{"formula": "surface reaction Ta(NH₃)Br₃(a) → Ta(NH₃)Br₂(a) + Br(a) on the N termination of ε-TaN(101̄1)", "xc": "rev-vdW-DF2", "remark": "this method puts whole depositions too far uphill", "reaction energy (each species adsorbed separately) [eV]": -0.48}
{"formula": "the gas-phase dissociative ionization e⁻ + In(allyl)Me → In(allyl)⁺ + CH3 + 2 e⁻", "xc": "ωB97M-V//ωB97X-D3(BJ)", "remark": "not checked against measurements", "thermochemical threshold energy at 0 K [eV]": 7.76}
{"formula": "clean (0001) facet of Co", "case": "reaction [C6H17N2Si]* + HfCl4 → Cl* + [C6H17N2Si]HfCl3* at a full inhibitor layer of bis(dimethylamino)dimethylsilane (bound by SiMe2(NMe2)2 → SiC6H17N2* + ½ H2; 0.7 per nm²), supercell area of 1.47 nm²", "xc": "rev-vdW-DF2//r²SCAN+rVV10", "remark": "not checked against measurements; other bonds change too", "reaction energy (from the separated reactants to the adsorbed products) [eV]": -1.55}
{"formula": "C2H6 adsorbed on hydroxylated α-Al2O3(0001), with 15.3 bridging OH per nm²", "case": "coverage 0.73 per nm², intact", "xc": "r²SCAN+rVV10", "shortest nonbonded distance from adsorbate H to surface O [Å]": 2.55, "largest change in C-H bond length on adsorption [Å]": 0.004, "largest change in C-C bond length on adsorption [Å]": 0.002}
{"formula": "the gas-phase reaction CH2CHC(O)CHCHCCH → CHCCHCHCO + CH2CH", "xc": "a collision-limit estimate on CCSD(T)//PBE0-D3(BJ) with Lindemann falloff", "remark": "not checked against measurements", "log10 of an upper bound on the rate constant in s⁻¹ (300 °C, in 100 Pa of N2)": -13.8}
{"formula": "Σ5 (210)[001] symmetric tilt grain boundary in β-Sn", "xc": "DFT (r2SCAN)", "remark": "not checked against measurements; r2SCAN puts another bulk phase lower", "work of separation to the crystal's plain, relaxed faces [J/m²]": 0.82}
{"formula": "4H-silicon carbide", "case": "Zn-for-Si substitution (Zn_Si), 4H polytype, charge +1, spin 3/2, on the hexagonal site of Si, about C3v symmetry, nucleus: C with 4 Si at 1.88 to 1.89 Å, 2.95 Å from the atom with the most spin, mean of 3 alike", "xc": "PBEsol on HSE06 geometries", "isotropic ¹³C hyperfine coupling a [MHz]": 1.96, "axial ¹³C hyperfine coupling b (A∥ = a + 2b) [MHz]": 1.44, "net spin on the atom (in its Voronoi cell) [electrons]": 0.044}
{"formula": "charge-compensated Gd-doped tetragonal Hf₀.₅Zr₀.₅O₂ (P42/nmc) with Gd on 6.25% of cation sites and vacancies on 1.56% of O sites", "case": "lattice-matched to the polar phase's (111) plane under -2% biaxial strain, own minimum-energy orientation, cation disorder from a single Hf₁₅Zr₁₅Gd₂O₆₃ SQS", "xc": "DFT (r2SCAN)", "remark": "not checked against measurements; the tetragonal cell is distorted, and is tetragonal only on average", "mean optical permittivity": 4.78}
{"formula": "IrO2", "sg": "P42/mnm", "case": "neutral Ir vacancy, rich limits set by the pure elements or spontaneous vacancies, ignoring other compounds", "xc": "optB86b-vdW on r²SCAN geometries", "remark": "not checked against measurements", "formation energy (Ir-rich) [eV]": 3.08, "formation energy (O-rich) [eV]": 0.24}
{"formula": "midway position of the rigid shift by 1/6[112̄] across (111) in a random face-centred cubic Au₀.₅Pd₀.₅ alloy", "case": "no segregation", "xc": "RPBE on r²SCAN geometries", "remark": "not checked against measurements", "generalized stacking fault energy [mJ/m²]": 142}
{"formula": "monoclinic (P21/c) ZrO₂ supercell with 12.5 Y atoms per 100 cation sites and 3.12 compensating vacancies per 100 O sites, with the dopants filling consecutive cation planes stacked along [001] of the polar phase", "case": "fully relaxed Zr₂₈Y₄O₆₂ supercell", "xc": "hybrid DFT (HSE06)", "mean static permittivity (at fixed strain)": 18.6, "mean optical permittivity": 4.35, "lowest principal static permittivity (at fixed strain)": 16.0, "middle principal static permittivity (at fixed strain)": 19.2, "highest principal static permittivity (at fixed strain)": 20.7}
{"formula": "gaseous Y(allyl)3", "xc": "PBE0-D3(BJ)", "shortest Y-C distance (centre to ligand) [Å]": 2.495, "longest Y-C distance (centre to ligand) [Å]": 2.597, "intrinsic atomic orbital charge on the central Y [e]": 1.27, "Bader charge on the central Y [e]": 1.93}
{"formula": "the gas-phase dissociation Hf(MeCp)Me(OMe) → Hf(MeCp)(OMe) + CH3", "xc": "PBE0-D3(BJ)//ωB97X-D3(BJ)", "remark": "not checked against measurements", "bond dissociation energy at 0 K [eV]": 3.11}
{"formula": "Rh thermal ALD process [RhCl(CO)₂]2/N₂H₄ on Rh(111)", "case": "doses: 10 Pa for 2 s then 100 Pa for 10 s, with 5 s purges", "xc": "a mean-field microkinetic model on r²SCAN+rVV10//rev-vdW-DF2 (worse than guessing on published processes)", "remark": "this model missed its lab check; the model has no sink for the precursor's carbon, so any that stays limits growth; no sign that the precursor is stable; the slab's lower magnetic state isn't used", "highest temperature of the ALD window (scanned from 50 to 400 °C) [°C]": 325}
{"formula": "CHNH₂ adsorbed on the Al-terminated (110) surface of γ-TiAl", "xc": "rev-vdW-DF2", "longest N-H bond length within the adsorbate [Å]": 1.03}
{"formula": "indium(III) phosphide", "case": "H-vacancy pair (Hᵢ–Vac_In), charge -2, C3v symmetry, local vibrational mode: the 3rd highest of 3, mostly of atoms other than the defect's H, in a phonon gap", "xc": "DFT (r2SCAN)", "remark": "its lab check passed, but had no case like this", "harmonic wavenumber [cm-1]": 211, "harmonic wavenumber (64-site cell, one k-point) [cm-1]": 201, "harmonic wavenumber (D in place of the defect's H) [cm-1]": 209}
{"formula": "amorphous ternary oxide containing indium and gallium in a mole ratio of 1 to 2", "case": "Ga atom (bonded to 5 O; 3.08 Å from the defect) at an O vacancy holding one H (charge -1; as H on metal; the missing O was bonded to 2 In and 1 Ga; nearest metals Ga at 1.5 Å, In at 2.0 Å, In at 2.4 Å, Ga at 3.0 Å and Ga at 3.4 Å)", "xc": "DFT (r2SCAN)", "remark": "such values missed their lab check; a learned potential made the glass; metals trap two of the electrons, and in HSE06 such forms are almost never as stable as charge +1; the sign means little, as η is near 1", "quadrupole coupling C_Q of ⁷¹Ga [MHz]": -14.8, "field-gradient asymmetry η": 0.98}
{"formula": "O⁺ fragment ion production via e⁻ + CoOI₂ → CoI₂ + O⁺ + 2e⁻ in the gas phase", "xc": "PBE0-D3(BJ)//ωB97X-D3(BJ)", "remark": "not checked against measurements; a ground state's spin is unsure; an electronic state is unsure", "thermochemical threshold energy at 0 K [eV]": 15.70}
{"formula": "amorphous SiO₂ surface bearing 4.1 OH groups per nm²", "case": "reaction [CH3O3S]* + Hf(NMe2)4 → NMe2* + [CH3O3S]Hf(NMe2)3 (Hf(NMe2)4 = tetrakis(dimethylamido)hafnium) at a full inhibitor layer of methanesulfonic acid (bound by MeSO3H + OH* → CH3SO3* + H2O; 3.4 per nm²), supercell area of 1.45 nm²", "xc": "r²SCAN+rVV10", "remark": "an unconfirmed saddle; one patch of a glass that a learned potential made; the slab has a lower form", "Bader charge of the reacting Si atom at the transition state [e]": 3.32, "Bader charge of the reacting O atom at the transition state [e]": -1.54, "Bader charge of the reacting Hf atom at the transition state [e]": 2.45, "Bader charge of the reacting N atom at the transition state [e]": -1.23}
{"formula": "Si0.5Ge0.5(100), with OH on each dimer's Si and H on its Ge, on alternate sides of the row", "case": "surface Ge atom (bonded to H and 3 Si; 1.6 Å below the surface's top heavy atom)", "xc": "r²SCAN on r²SCAN+rVV10 geometries", "remark": "one random arrangement of the alloy", "Bader charge of Ge (ground state) [e]": -0.01, "Bader charge of Ge (with the core hole, counting its charge) [e]": -0.60}
{"formula": "gas-phase reaction SnMe2(OH)2 → SnMe(OH)2 + Me", "xc": "r²SCAN-D4//PBE0-D3(BJ)", "bond dissociation enthalpy at 298 K [kJ/mol]": 253.7}
{"formula": "Cl on the Si site at the (110) twin boundary in MnP-type NiSi", "case": "0.68 nm² per solute atom", "xc": "DFT (PBEsol)", "remark": "not checked against measurements; the fracture surfaces are metastable", "Rice-Wang change in the work of separation per solute atom (negative if embrittling) (solute at its most stable site on either fracture surface) [eV]": -3.68}
{"formula": "gas-phase dissociative electron attachment e⁻ + ZrCl3(dmp) → ZrCl3⁻ + dmp", "case": "dmp: 3-dimethylaminopropyl", "xc": "r²SCAN-D4//ωB97X-D3(BJ)", "remark": "not checked against measurements; a ground state's spin is unsure", "thermochemical threshold energy at 0 K [eV]": 2.23}
{"formula": "amorphous In-Zn oxide (In:Zn = 1:3)", "case": "O atom (bonded to 2 In and 2 Zn at 2.01 to 2.15 Å), defect-free, quenched sample 4", "xc": "LAK on r²SCAN geometries", "remark": "such values missed their lab check; a learned potential made the glass", "quadrupole coupling C_Q of ¹⁷O [MHz]": -1.45}
{"formula": "gaseous Hf(nBu)Cl3", "xc": "PBE0-D3(BJ)", "dipole moment [D]": 1.59, "HOMO energy [eV]": -7.84, "calculated HOMO-LUMO gap [eV]": 6.19, "zero-point energy [kJ/mol]": 325.4, "standard entropy at 298 K [J/(mol K)]": 482, "harmonic wavenumber of the strongest infrared band [cm-1]": 393}
{"formula": "amorphous 4:2:3 indium-gallium-zinc oxide", "case": "In atom (bonded to 5 O and 1 H; to 6 O without the defect; 2.02 Å from the defect) at an O vacancy holding one H (charge -1; as H on metal; the missing O was bonded to 2 In and 2 Zn; nearest metals In at 2.1 Å, Zn at 2.2 Å, Zn at 2.3 Å, In at 2.4 Å and In at 2.8 Å)", "xc": "DFT (r2SCAN)", "remark": "such values missed their lab check, which had only other elements; a learned potential made the glass; it may ionize in a larger cell; metals trap two of the electrons, and in HSE06 such forms are almost never as stable as charge +1", "quadrupole coupling C_Q of ¹¹⁵In [MHz]": 173, "field-gradient asymmetry η": 0.69}
{"formula": "clean (111) facet of Cu", "case": "reaction HfCp(NMe2)3 → C11H22HfN3* + H* (by C-H scission; HfCp(NMe2)3 = (cyclopentadienyl)tris(dimethylamido)hafnium) at a full inhibitor layer of HCOOH (bound by HCOOH → CHO2* + ½ H2; 6.7 per nm²), supercell area of 1.48 nm²", "xc": "optB88-vdW//r²SCAN+rVV10", "remark": "not checked against measurements; the inhibitors move aside, over an unknown barrier", "reaction energy (from the separated reactants to the adsorbed products) [eV]": -1.15}
{"formula": "otherwise Cl-covered Si(001)-2×1", "case": "reaction GeH3CH3(g) → GeH2CH3* + H* (dissociative adsorption) at the two atoms of one dimer (bare Si and bare Si), 2.36 nm² cell", "xc": "transition-state theory on RPBE//r²SCAN+rVV10", "remark": "r2SCAN+rVV10 missed its lab check on barriers", "log10 of the rate of crossing the barrier in s⁻¹ (from the gas at 1 Torr, per free site, 400 °C)": 0.5, "log10 of the rate of crossing the barrier in s⁻¹ (from the gas at 1 Torr, per free site, 600 °C)": 0.8, "log10 of the rate of crossing the barrier in s⁻¹ (from the gas at 1 Torr, per free site, 800 °C)": 1.1, "log10 of the rate of crossing the barrier in s⁻¹ (from the gas at 1 Torr, per free site, 1000 °C)": 1.3}
{"formula": "amorphous InGaZnO4 (cooled at 270 K/ps)", "case": "In atom (bonded to 6 O; 3.03 Å from the defect) at an O vacancy holding two H (charge 0; as two H on metals; the missing O was bonded to 1 In, 1 Ga and 2 Zn; nearest metals Ga at 1.8 Å, Zn at 2.0 Å, In at 2.2 Å, Zn at 2.3 Å and In at 3.6 Å)", "xc": "DFT (r2SCAN)", "remark": "not checked against measurements; a learned potential made the glass; with the core hole its sign may differ", "initial-state In 1s binding-energy shift (relative to its element's mean in the defect-free film) [eV]": 0.52, "initial-state In 1s binding-energy shift (relative to the same atom without the defect) [eV]": 0.02}
{"formula": "gas-phase dissociative electron attachment e⁻ + SnMe2 → SnMe⁻ + CH3", "xc": "ωB97M-V//ωB97X-D3(BJ)", "remark": "not checked against measurements", "thermochemical threshold energy at 0 K [eV]": 1.54}
{"formula": "Br⁺ fragment ion production via e⁻ + WClBr₄ → WClBr₃ + Br⁺ + 2e⁻ in the gas phase", "xc": "ωB97M-V//ωB97X-D3(BJ)", "remark": "not checked against measurements; far from the other functionals", "thermochemical threshold energy at 0 K [eV]": 13.55}
{"formula": "B1 scandium arsenide", "xc": "RPBE + Boltzmann transport with electron-phonon scattering", "remark": "the same calculation in r2SCAN missed its lab check", "phonon-limited resistivity at 295 K [μΩ cm]": 18.6, "electron mean free path at 295 K, as ρλ over the phonon-limited resistivity [nm]": 24.7}